Compound  Symmetry  Functional  Result
KEuMo2O8  P-1  r²SCAN  bulk over shear modulus 1.86; longitudinal sound speed 4.28 km/s; transverse sound speed 2.39 km/s; mean sound speed 2.66 km/s; Debye temperature 325 K; minimum lattice thermal conductivity 0.85 W/(m K)
Li2PtCl4  P4/mmm  HSE06  calculated least direct gap 2.72 eV; calculated band gap with spin-orbit coupling 2.32 eV; calculated least direct gap with spin-orbit coupling 2.65 eV